compound	symmetry	system	theory	minimum interatomic distance r_min for W-W pairs [Å]	closest W···Al contact [Å]	closest W···Ni contact [Å]	minimum interatomic distance r_min for Al-Al pairs [Å]	closest Al···Ni contact [Å]	minimum interatomic distance r_min for Ni-Ni pairs [Å]
NiAl	Pm-3m	tungsten atoms randomly occupying aluminum lattice sites, 6.1 per 100 lattice sites, or 12% of the Al sites	DFT (PBEsol)	2.49	2.78	2.40	2.77	2.31	2.64